With r2SCANh, we obtain for BeTiN₂ (No. 186) a computed band gap of 2.16 eV.